DFT results

amorphous In-Ga-Zn oxide (In:Ga:Zn = 3:1:1), O atom (bonded to 2 In and 1 Zn; 3.57 Å from the defect) at an O vacancy (charge 0; the missing O was bonded to 2 In and 1 Zn; nearest metals In at 1.3 Å, In at 2.2 Å, Zn at 2.8 Å, Ga at 3.2 Å and In at 3.5 Å); LAK on r²SCAN geometries (remark: such values missed their lab check; a learned potential made the glass; includes a lasting rearrangement of the glass); C_Q (e²qQ/h) of ¹⁷O: 3.75 MHz
non-polar orthorhombic (Pbcn) HfO2 with Zr on 50% of the cation sites, with the dopants filling adjacent cation planes in turn, normal to the polar phase's c axis, fully relaxed Hf₁₆Zr₁₆O₆₄ supercell; r2SCAN meta-GGA (remark: not checked against measurements); energy difference from the polar Pca2_1 phase, E − E(Pca2_1): 46.1 meV per formula unit
exchange reaction MoCl₄(g) + Zn(C₂H₅)₂(g) → Mo(C₂H₅)Cl₃(g) + Zn(C₂H₅)Cl(g); ωB97M-V//ωB97X-D3(BJ); ratio of the Eckart tunneling-corrected to the uncorrected rate constant for the highest TS at 100 °C: 1; ratio of the Eckart tunneling-corrected to the uncorrected rate constant for the highest TS at 200 °C: 1; ratio of the Eckart tunneling-corrected to the uncorrected rate constant for the highest TS at 300 °C: 1; ratio of the Eckart tunneling-corrected to the uncorrected rate constant for the highest TS at 400 °C: 1
amorphous SiO₂ surface with 4.1 OH groups per nm², band of the bend of OH bonded to Si (mixed with the Si-O stretch of OH bonded to Si; motion of the slab's own bonds; the lower in wavenumber of 2 such; one mode per cell) at the reacting site before the step O-H* + SiHCl3 → O-SiHCl2* + HCl, lateral cell size 1.5 nm²; DFT (PBEsol) (remark: not checked against measurements; one small patch, and a learned potential made the glass; less sure, as it couples to atoms that were held); infrared intensity I⊥ (per cell, field perpendicular to the surface plane): 21 km/mol